Calculated properties

Co$_3$Fe$_3$Hf$_4$Mn$_2$ (C2/m) was studied in hybrid DFT (HSE06), where its density of states within about 0.4 eV of the Fermi level equals 0.329 states/eV per atom, its spin polarisation near the Fermi level equals 14.76 % and its largest spin moment on one atom equals 3.212 μB. Within DFT-PBEsol, AlIn$_6$Sb$_7$ (R3m) (uniaxial strain ∥ [0001]: +1%) is found to have an energy relative to the unstrained cell of 0.734 meV/atom and a uniaxial stress, positive in tension of 0.707 GPa. Within PBE0, BiLi$_7$O$_6$ (R3) is found to have a computed band gap of 4.46 eV. 4Hc-TaSe2 (P63mc) (+4.5% shear strain between [11-20] and [0001]) was studied in optB88-vdW, where its density of states within about 0.4 eV of the Fermi level equals 0.689 states/eV per atom. Cl$_5$MnTl$_3$ (I4/mcm) was studied in DFT (LDA), where its largest spin moment on one atom equals 4.260 μB. Within OFR2, CoNi$_2$ (C2/m) (remark: doubtful: it includes the strain energy of another functional's geometry) is found to have a formation energy of -0.01 eV per atom. CdO$_8$Zn$_7$ (P3m1) was studied in hybrid DFT (HSE06), where its formation energy equals -1.47 eV per atom. lacunar spinel GaS$_8$Ti$_4$ was studied in LAK (remark: doubtful: it includes the strain energy of another functional's geometry), where its formation energy equals -1.46 eV per atom. Within DFT-PBEsol, Fe3Si2 (R-3m) is found to have a lattice constant a of 4.835 Å, a lattice constant c of 17.93 Å, a density of 6.142 g/cm³ and a mean distance to the nearest neighbour of 2.371 Å. SiH$_4$ (silane) (I$\bar{4}$3m) (-0.8% (111) biaxial strain) was studied in rVV10 (remark: doubtful), where its mean electron effective mass equals 0.85 electron masses. Al$_2$TaZn (I4/mmm) was studied in WC, where its volume equals 15.5 Å³ per atom. Within DFT (r2SCAN), HfZr4C4N (I4/mmm) is found to have a density of states within about 0.2 eV of the Fermi level of 0.145 states/eV per atom. Within DFT-PBEsol, FeInNa$_2$O$_4$ (P2/m) (remark: doubtful) is found to have a mean electron effective mass of 3.90 electron masses. Within hybrid DFT (HSE06), CdHg$_3$S$_7$Zn$_3$ (R3m) is found to have a computed smallest direct gap of 1.280 eV and a median energy of the optical transitions of 6.425 eV. AsGa$_3$Sb$_2$ (Cm) was studied in HSEsol, where its computed band gap equals 0.00 eV. AlGaN$_2$ (P3m1) was studied in DFT-PBEsol, where its static dielectric constant equals 9.4. Within hybrid DFT (HSE06), PbTa$_3$ (I$\bar{4}$2m) is found to have a volume of 19.9 Å³ per atom. Within DFT (LDA), PSe$_2$Sn$_2$ (R$\bar{3}$m) is found to have a density of states within about 0.2 eV of the Fermi level of 0.258 states/eV per atom. Within SOGGA, CdHg$_3$Se$_8$Zn$_4$ (P3m1) is found to have a formation energy of -0.41 eV per atom. Within DFT (r2SCAN), Ag$_2$Cs$_3$KSb$_2$ (Pm) is found to have a bulk modulus of 16 GPa. A two-dimensional crystal of CrOCl (chromium(III) oxychloride) (-0.5% in-plane uniaxial strain perpendicular to the shortest lattice vector) was studied in LAK, where its largest spin moment on one atom equals 2.911 μB. Within MN12-SX, GeTe$_2$ (germanium ditelluride) (Pa$\bar{3}$) (lattice fixed to that of PbTe$_2$) is found to have a computed band gap of 1.06 eV. Measurements on GeTe2 (amorphous) find an optical gap of 0.85 eV (film, as-deposited, 100 nm thick, Tauc plot). AgCu2Sn4 (R-3m) was studied in PET-OMat-S (machine-learned potential) (remark: without LO-TO splitting), where its highest zone-center phonon frequency equals 166 cm⁻¹. Within MACE-MPA-0 (machine-learned potential), C15 Al$_2$Sc (Fd$\bar{3}$m) (lattice fixed to that of UAl$_2$) is found to have a lowest optical phonon at the zone centre (negative if imaginary) of 149.1 cm⁻¹. Within PET-MAD-S 1.6 (machine-learned potential), AsB$_6$P$_5$ (Cm) ([001], [010] shear strain component = +3.38%) is found to have an energy relative to the unstrained cell of 6.565 meV/atom and a shear stress of 5.236 GPa. ClCs$_2$F$_5$MnNa (I4mm) was studied in PBEsol+DMFT, where its computed band gap equals 3.34 eV. Within EAM (force field), Ag$_3$Pt$_2$ (I4/mmm) is found to have a bulk modulus of 150 GPa. C$_7$H$_5$NO$_5$ (P$\bar{1}$) was studied in r²SCAN+rVV10, where its hole mass (harmonic mean over directions) equals 2.925 m_e. Within hybrid DFT (HSE06), Lu$_3$O (P6$_3$/mcm) is found to have a computed band gap of 0.00 eV. Within MGGAC, C3H12AlN (R3m) (at 1 GPa) (remark: doubtful) is found to have a mean electron effective mass of 1.59 electron masses. Within DFT-PBEsol, AlRu2MoN4 (P3m1) is found to have a volume of 10.1 Å³ per atom. Within DFT (r2SCAN), Co2PtAl4 (Imm2) is found to have a lattice constant a of 2.783 Å, a lattice constant b of 3.552 Å, a lattice constant c of 18.72 Å, a density of 7.553 g/cm³ and a mean distance to the nearest neighbour of 2.467 Å.